Calculations on Hf(CH₃O)(CH₃)₃ + Al(CH₃)₃ → Hf(CH₃)₄ + Al(CH₃O)(CH₃)₂ (gas-phase ligand exchange) with ωB97X-D3(BJ) yield a r(Hf–C) for the bond formed in the first product of 2.22 Å, a Hf-C Mayer BO (bond formed, product 1) of 1.01, a Hirshfeld charge of Hf in the first product of 0.80 e, a newly formed Al–O bond distance in product 2 of 1.70 Å, a Mayer bond order (MBO) of the newly formed Al–O bond in the second product of 1.14 and a partial atomic charge of aluminum in the second product (Hirshfeld method) of 0.62 e.

Calculations on gaseous Hf(CF3)(NMe2)3 (name: tris(dimethylamido)(trifluoromethyl)hafnium) with ωB97X-D3(BJ) yield a center–ligand internuclear distance R(Hf–C) of 2.340 Å, a center–ligand internuclear distance R(Hf–N) of 2.019 Å, a C–Hf–N angle of 106 ° and a N-Hf-N bond angle of 113 °.

Calculations on the gas-phase reaction Hf(CH3O)(MeCp)2(CH3) + SiH3OSiOSiH3 → Hf(Si(CH3)(OSiH3)2)(CH3O)(MeCp)2 (second reactant: a molecular model of a twofold Si, which is a silylene; surface modeled: silica) with ωB97X-D3(BJ) yield a r_Hf–C (broken bond, product geometry) of 3.95 Å, a MBO(Hf···C) for the cleaved bond in the product of 0.00, a length of the new hafnium–silicon bond in the reaction product of 2.69 Å, a Mayer bond order of the new Hf-Si bond in the product of 0.81, a length of the new silicon–carbon bond in the reaction product of 1.88 Å and a Mayer bond order of the new Si-C bond in the product of 1.17.